Simulation summary

formula  symmetry  functional  remark  result
Ag$_2$MgTe$_2$  P$\bar{3}$m1  HSE06 hybrid DFT  -  theoretical smallest direct gap 1.425 eV; hole mass (harmonic mean over directions) 0.407 m_e
BaTeBr  Immm  HSE03  -  theoretical smallest direct gap 1.434 eV
Pb$_4$ZnSSe$_4$  Imm2  r2SCAN meta-GGA  -  theoretical smallest direct gap 0.930 eV
Hg$_2$SeTe  Pmm2  ωB97X  doubtful: the run may have ended in a false, metastable or unconverged electronic or spin state  theoretical smallest direct gap 1.448 eV